First-principles data

Formula	Space group	Case	Theory	Remark	Result
ZrTeSe4	P2/m	sheet, 1 layer	HSE06+D3	-	avg. NN distance r$_{NN}$ 2.709 Å; vertical distance between the top and bottom atoms 3.165 Å; cell length a 3.843 Å; lattice parameter b 6.783 Å
Cd2GeSe4	I-42m	-	GGA-PBEsol	without LO-TO splitting	highest phonon wavenumber at q = 0 (without LO–TO splitting) 277 cm⁻¹
Sc2Pt5Zn	-	(100) film, about 8 Å thick (on the ordered crystal's own axes)	GGA-PBEsol	-	D(E) averaged from about 0.2 eV below to about 0.2 eV above E$_{F}$ 0.387 states/eV per atom
AgAuCl$_{4}$	-	neutral Cl vacancy (2-fold site) in a sheet, 36-atom supercell	HISS	doubtful	EA 5.71 eV